Computed values

crystal & space group & case & functional & remark & result \\
\hline
monoclinic CrP4V3 & Pm, no. 6 & - & TM & - & density of states within about 0.2 eV of the Fermi level 0.541 states/eV per atom \\
hexagonal Ge2Y & P6/mmm, no. 191 & - & SCAN & - & density of states within about 0.2 eV of the Fermi level 0.433 states/eV per atom; mean Fermi velocity 7.468 10⁵ m/s \\
orthorhombic Cu2Se3 & Immm, no. 71 & - & HSE06 & - & density of states within about 0.2 eV of the Fermi level 0.203 states/eV per atom \\
Ru3Ga & Pm-3m & - & PBEsol & - & density of states within about 0.2 eV of the Fermi level 1.468 states/eV per atom; mean Fermi velocity 2.781 10⁵ m/s; shear modulus (Hill average) 54.81 GPa; Young's modulus (Hill average) 154.0 GPa; elastic constant C11 310.9 GPa; elastic constant C12 247.9 GPa \\
rhombohedral Al3Mg2Rh & R-3m, no. 166 & - & HSE06 & - & density of states within about 0.2 eV of the Fermi level 0.272 states/eV per atom; shear modulus (Hill average) 65.18 GPa; Young's modulus (Hill average) 160.2 GPa; elastic constant C11 173.0 GPa; elastic constant C12 48.00 GPa; elastic constant C13 56.68 GPa \\
Pd7Au2 & P-31m & - & PBEsol & - & density of states within about 0.2 eV of the Fermi level 1.607 states/eV per atom \\
Ta3Pt2 & I4/mmm & on the lattice of Ta3Au2 & PBEsol & - & density of states within about 0.2 eV of the Fermi level 0.731 states/eV per atom \\
hexagonal Fe5Si & P-62m, no. 189 & +1% biaxial strain in the (0001) plane & PBEsol & - & density of states within about 0.2 eV of the Fermi level 1.151 states/eV per atom; spin polarisation near the Fermi level 13.91 %; largest spin moment on one atom 0.979 μB; magnetocrystalline anisotropy (positive for an easy axis) -0.005 meV/atom; magnetocrystalline anisotropy per volume (positive for an easy axis) -0.085 MJ/m³; orbital moment of the most magnetic element 0.025 μB \\
NiPt4Al5 & P3m1 & on the lattice of NiAg4Al5 & r2SCAN & - & density of states within about 0.2 eV of the Fermi level 0.418 states/eV per atom \\
monoclinic BMnSi & P21/m, no. 11 & - & r2SCAN & - & density of states within about 0.2 eV of the Fermi level 0.176 states/eV per atom \\
trigonal AuPd2Te6 & P-31m, no. 162 & +1.2% biaxial strain in the (0001) plane & HSE06 & - & density of states within about 0.2 eV of the Fermi level 0.454 states/eV per atom \\
rhombohedral Cr3Ge2V3 & R32, no. 155 & +1.6% biaxial strain in the (0001) plane & PBEsol & - & density of states within about 0.2 eV of the Fermi level 0.505 states/eV per atom; energy relative to the unstrained cell 7.972 meV/atom; mean in-plane stress, positive in tension 6.366 GPa \\
CaLa2TiP4 & P2/m & on the lattice of CaY2TiP4 & r2SCAN & - & density of states within about 0.2 eV of the Fermi level 0.168 states/eV per atom \\
rhombohedral ordered Y2LiIn0.5Ga0.5 & R-3m, no. 166 & on the lattice of Y4Ag2InGa & PBEsol & - & density of states within about 0.2 eV of the Fermi level 0.795 states/eV per atom \\
tetragonal AlP5Y4 & I4/m, no. 87 & - & PBEsol & - & density of states within about 0.2 eV of the Fermi level 0.120 states/eV per atom \\
hexagonal Bi2Sc3VZr3 & P-62m, no. 189 & - & HSE06 & - & density of states within about 0.2 eV of the Fermi level 0.747 states/eV per atom \\
TaTiCoIn & P4mm & - & PBEsol & - & density of states within about 0.2 eV of the Fermi level 0.749 states/eV per atom; mean Fermi velocity 2.750 10⁵ m/s; spin polarisation near the Fermi level -2.64 %; largest spin moment on one atom 0.590 μB; magnetocrystalline anisotropy (positive for an easy axis) 0.016 meV/atom; magnetocrystalline anisotropy per volume (positive for an easy axis) 0.164 MJ/m³ \\
AlB2-type B2Pu & - & +3% uniaxial strain along [0001], other dimensions held & PBEsol+SOC & not the ground state & density of states within about 0.2 eV of the Fermi level 1.376 states/eV per atom; largest spin moment on one atom 3.276 μB; largest orbital moment on one atom, in size 1.768 μB \\
orthorhombic MoTaV4 & Cmmm, no. 65 & - & PBEsol & - & density of states within about 0.2 eV of the Fermi level 1.256 states/eV per atom; shear modulus (Hill average) 62.89 GPa; Young's modulus (Hill average) 171.5 GPa; Poisson's ratio (Hill average) 0.364; longitudinal speed of sound in a polycrystal 5.597 km/s; transverse speed of sound in a polycrystal 2.591 km/s \\
orthorhombic AlCu3Ti2 & Cmmm, no. 65 & - & PBEsol+SOC & - & density of states within about 0.2 eV of the Fermi level 0.787 states/eV per atom; largest spin moment on one atom 0.458 μB; largest orbital moment on one atom, in size 0.003 μB \\
monoclinic Ca2N2Ni & C2/m, no. 12 & +1% uniaxial strain along [010], other dimensions held & LDA & - & density of states within about 0.2 eV of the Fermi level 0.412 states/eV per atom \\
tetragonal NiSiSm & I41md, no. 109 & - & PBEsol+SOC & - & density of states within about 0.2 eV of the Fermi level 3.582 states/eV per atom; largest spin moment on one atom 5.271 μB; largest orbital moment on one atom, in size 2.170 μB \\
rhombohedral In2Ta3 & R-3m, no. 166 & at 2 GPa & WC & - & density of states within about 0.2 eV of the Fermi level 0.621 states/eV per atom \\
cubic HfMgPd2 & Fm-3m, no. 225 & - & BLYP & - & density of states within about 0.2 eV of the Fermi level 0.629 states/eV per atom; mean Fermi velocity 5.840 10⁵ m/s; shear modulus (Hill average) 37.75 GPa; Young's modulus (Hill average) 102.6 GPa; elastic constant C11 160.8 GPa; elastic constant C12 100.8 GPa \\
W2Mn3Co & R-3m & - & r2SCAN & - & density of states within about 0.2 eV of the Fermi level 0.977 states/eV per atom \\
rhombohedral AgCo2Sn4 & R-3m, no. 166 & - & r2SCAN & - & density of states within about 0.2 eV of the Fermi level 0.508 states/eV per atom; shear modulus (Hill average) 43.92 GPa; Young's modulus (Hill average) 114.4 GPa; elastic constant C11 152.0 GPa; elastic constant C12 71.03 GPa; elastic constant C13 63.38 GPa \\
trigonal ordered Sr0.5Ca0.5AuGa & P-3m1, no. 164 & -1% uniaxial strain along [0001] & LDA & doubtful: the k-mesh, or the interpolation on it, may be too coarse & density of states within about 0.2 eV of the Fermi level 0.573 states/eV per atom \\
tetragonal ordered Zr0.5Ti0.5SnSe & P4mm, no. 99 & at 4 GPa & WC & - & density of states within about 0.2 eV of the Fermi level 0.402 states/eV per atom \\
trigonal As2CMn6 & P-31m, no. 162 & at 10 GPa & LDA & - & density of states within about 0.2 eV of the Fermi level 1.242 states/eV per atom; largest spin moment on one atom 0.000 μB \\
monoclinic Ca2Cd3Cu2 & C2/m, no. 12 & +0.8% biaxial strain in the (001) plane & r2SCAN & - & density of states within about 0.2 eV of the Fermi level 0.443 states/eV per atom; energy relative to the unstrained cell 0.615 meV/atom; mean in-plane stress, positive in tension 0.566 GPa \\
tetragonal In4MnPd5 & P4/mmm, no. 123 & - & MS-B86bl & not the ground state & density of states within about 0.2 eV of the Fermi level 0.387 states/eV per atom; spin polarisation near the Fermi level -6.14 %; largest spin moment on one atom 4.108 μB \\
tetragonal Pd6Si & P4/mmm, no. 123 & at 6 GPa & PBEsol & - & density of states within about 0.2 eV of the Fermi level 0.597 states/eV per atom \\